Simulation summary

HSE06 predicts that a Br atom occupying a Se lattice site (Br_Se) (site 2 of 6) in Bi3InSe6 (P21/m, No. 11) (site fraction 1/24) (remark: doubtful) has a substitution energy of -0.16 eV.
PET-OMat-S (machine-learned potential) gives Be substituting for Ge in hexagonal Mn3Ge (P63/mmc) (1 in 6) a substitution energy of 0.39 eV.
PET-MAD-S 1.6 (machine-learned potential) gives a Sb atom occupying a Ge lattice site (Sb_Ge) in GeSi4 (I41/a, No. 88) (site fraction 1/8) a substitution energy of 0.64 eV.
rev-vdW-DF2 gives a Na atom occupying a Nb lattice site (Na_Nb) (site 1 of 3) in 4Ha-NbSe2 (site fraction 1/16) (remark: doubtful: it includes the strain energy of another functional's geometry) a substitution energy of 2.95 eV.